a SrHfO3-based perovskite alloy with 1 Zn on the Hf sublattice and 2 La on the Sr sublattice per 8 formula units (minimum-energy configuration among those sampled, fully optimized, P1 symmetry, a ≤ b ≤ c in pseudocubic notation) was studied in r2SCAN+rVV10 (remark: not checked against measurements; includes local shifts around the defects), where its mean Hf polar displacement along the a axis equals 0.003 angstrom, its mean Hf polar displacement along the b axis equals 0.008 angstrom, its mean polar off-centring of hafnium along the c axis equals 0.009 angstrom and its formal-charge ionic polarization equals 4.1 μC/cm2.